- ordered CdS0.5Te0.5 (100) (Pmn21), 13.1 Å thick: HSEsol conduction band minimum below the vacuum level 4.04 eV
- Na2InRhO4 (P2/m), Mg substituting for Na (site 1 of 2), 1 in 8: DFT (r2SCAN) cell spin magnetic moment 1 μB, maximum site-projected spin moment 0.720 μB
- scandium indium gallium nitride (Sc2In3Ga3N8) (Cm), neutral point defect Va(Ga) (site 3 of 3), 32 atoms/cell: DFT (r2SCAN) (remark: doubtful: the cell, or its vacuum, may be too small for this result) cell spin magnetic moment 1 μB, maximum site-projected spin moment 0.571 μB
- strontium zirconium lead oxide (Sr2ZrPbO6) (R3): DFT-PBEsol enthalpy of formation -2.58 eV/atom
- iridium nickel silver oxide (IrNi2AgO6) (R3): MACE-MPA-0 (machine-learned potential) Voigt–Reuss–Hill shear modulus 44.43 GPa, polycrystalline Young's modulus (Hill) 120.9 GPa, c11 219.3 GPa, c12 125.3 GPa, c13 106.2 GPa, c33 193.7 GPa
- Ac2SH4 (R-3m), Br substituting for S, 1 in 7: hybrid DFT (HSE06) theoretical largest eigenvalue gap in the neighborhood of the Fermi level 3.505 eV, theoretical energy separation between the highest filled and lowest empty states 0.000 eV
- indium gallium aluminum selenide (InGa2AlSe4) (P3m1), point defect Zn(Al) (next to 1 In and 3 Se), 1 of 6 replaced: SevenNet-0+D3(BJ) (machine-learned potential) energy of substitution 0.51 eV
- Sr2AlNbO6 (Fm-3m), Lu substituting for Sr, 1 in 8: hybrid DFT (HSE06) (remark: doubtful) cell spin magnetic moment 1 μB
- rhodium zinc germanide (Rh2ZnGe) (Fm-3m), (110)-oriented surface, 4.2 Å thick: DFT (r2SCAN) surface energy 1.46 J m-2
- intermetallic Ni2CuAl3 (P4/mmm), point defect Mn(Cu), 1 of 4 replaced: hybrid DFT (HSE06) (remark: doubtful) energy of substitution 0.66 eV
- BaCaZn, (110) film, about 11 Å thick, with Eu for the outermost Ba: hybrid DFT (HSE06) DOS near EF (about ±0.2 eV) 0.776 states/eV per atom, spin polarization near the Fermi level 1.59 %, maximum site-projected spin moment 7.029 μB
- intermetallic Pt3Ni2CuAl6 (P2/m): DFT (LDA) DOS near EF (about ±0.4 eV) 0.343 states/eV per atom